formula  symmetry  system  theory  remark  result
hydrogen interstitial in melt-quenched amorphous InGaZnO4 (3 K/ps)  -  mean of O bonded to 1 In and 2 Ga  r²SCAN  a learned potential made the glass; not checked against measurements  energy relative to the mean O site, charge state +1 0.08 eV
Mo(110) with 3.6 Cl per nm² on its terrace  -  etch step *MoCl2 + *Cl → MoCl3(g) (the Mo is an adatom, and takes Cl from the terrace), 1.12 nm² cell  r2SCAN+rVV10  not checked against measurements; other bonds change too  reaction energy excluding product desorption 1.10 eV
baddeleyite-type HfO2  -  S dopant on an O site (S_O), charge +1, spin 1/2, on the O site with 3 Hf at a mean 2.08 Å, about C1 symmetry, nucleus: O with 4 Hf at 2.16 to 2.28 Å, 2.82 Å from the atom with the most spin  HSE06  this charge is never the stable one  isotropic hyperfine parameter a for ¹⁷O -18.3 MHz; ¹⁷O axial hyperfine parameter b with A∥ = a + 2b -7.82 MHz; ¹⁷O quadrupole coupling constant -0.62 MHz; asymmetry of the EFG tensor 0.26; net unpaired spin inside the atomic Voronoi polyhedron 0.051 electrons; s contribution to the site's PAW-sphere spin magnetisation 0.002 electrons
α-quartz SiO2  -  As dopant on a Si site complexed with interstitial H (As_Si–H_i), q = 0  r²SCAN  such values missed their lab check; the frozen core may make Si's shifts 10 to 20% too large  initial-state Si 2p core-level binding energy shift relative to the pristine crystal for an atom 2.9 Å from the defect center -0.01 eV; initial-state ΔE_B(Si 2p), defective minus perfect crystal, for a single atom 3.2 Å from the defect centre (lower signed value of 2 site types there) -0.52 eV; Si 2p BE shift vs. defect-free bulk in the initial-state approximation (single atom 3.2 Å from the defect centre, higher-valued of 2 environments at this distance) -0.08 eV; initial-state Si 2p core-level binding energy shift relative to the pristine crystal for an atom 3.3 Å from the defect center -0.02 eV
pristine (0001) facet of Ru  -  ordered monolayer of the carboxylic acid C5H10O2 (R-COOH → RCOO* + ½ H2, R = butyl), 3.97 molecules per square nanometre, with 1 in the computational cell  rev-vdW-DF2  not checked against measurements  ΔE_rxn per molecule (vs uncoated surface + gas, negative if favourable) -1.58 eV; ΔE_rxn per unit area (vs uncoated surface + gas, negative if exothermic) -6.3 eV/nm²; surface work function prior to functionalisation 5.35 eV
H-terminated Si(100)-(2×1), one H per surface dimer atom  -  butanethiol adsorbed, lateral cell area: 1.18 nm²  HSE06-D3(BJ)//r2SCAN+rVV10  not checked against measurements  molecular adsorption energy (negative if bound) -0.49 eV
amorphous Al2O3 surface with 7.2 F atoms per nm²  -  MoO2Cl2 adsorbed on a full inhibitor layer of aniline (bound by aniline → aniline*; 0.9 per nm²), supercell area 1.11 nm², p_gas = 10 Pa  transition-state theory on optB88-vdW//r2SCAN+rVV10  not checked against measurements; one patch of a glass that a learned potential made; the slab has a lower form; with estimated vibrations  log10 θ_eq of the intact molecule at 400 °C, neglecting reactions -6.3
surface-bound SiBr2N(CH3)2 on silicon-terminated C54-TiSi2(111)  -  -  RPBE//rev-vdW-DF2  the same calculation in rev-vdW-DF2 missed its lab check  E_f vs. CH4(g), NH3(g), SiH4(g), HBr(g) and H2(g) 0.39 eV
ordered Hf0.5Zr0.5O2  Pc, monoclinic  N dopant on an O site complexed with the O vacancy (N_O–V_O), polar orthorhombic phase, Hf and Zr in alternate (001) planes, charge -1, on the O site with 2 Hf at 2.12 to 2.24 Å and 2 Zr at 2.15 to 2.26 Å and the O site with 2 Hf at 2.13 to 2.25 Å and 2 Zr at 2.13 to 2.26 Å, atom: Hf with 5 O at 2.07 to 2.23 Å and 1 N at 2.13 Å, 2.1 Å from the defect  r2SCAN ΔSCF  such values missed their lab check, which had only other elements; the frozen core may make Hf's shifts 10 to 20% too large  Hf 4f core-level binding energy shift from the defect-free crystal -1.00 eV; initial-state term of ΔE_B(Hf 4f) (defective minus perfect crystal) -0.51 eV; final-state contribution to the Hf 4f core-level shift relative to the perfect crystal -0.49 eV
cyclo-C(O)CCHCHCH adsorbed on Cu(111)  -  -  optB88-vdW//rev-vdW-DF2  the same calculation in rev-vdW-DF2 missed its lab check  formation energy referenced to gas-phase H2O, CH4 and H2 7.38 eV
InAs (F-43m) at a substitutional Zn doping level of 2.8×10²⁰ cm⁻³ (In-site dopant fraction x = 1.56%)  -  periodic doping with neutral atoms, cell held at the pristine r2SCAN+rVV10 size and shape  r²SCAN  not checked against measurements  mean lattice strain Δa/a on cell relaxation -0.129 %; (Δa/a)/N_dopant -4.64 Å3; calculated energy gap change attributable purely to doping-induced lattice strain 0.021 eV